[PET-MAD-S 1.6 (machine-learned potential)] In3PSb2 [P-3m1, No. 164] (remark: without LO-TO splitting): highest phonon wavenumber at q = 0 (without LO–TO splitting) = 181 cm^-1
[PBEsol] Hf3TaRh2 [P4/mmm] (remark: without LO-TO splitting): highest phonon wavenumber at q = 0 (without LO–TO splitting) = 187 cm^-1